Task: estimate the PBEsol result for YSi2TaO8 (I-4).
Answer: compression modulus 233 GPa

Task: estimate the PBEsol result for CdMg3SeTe3 (Pmm2).
Answer: compression modulus 40 GPa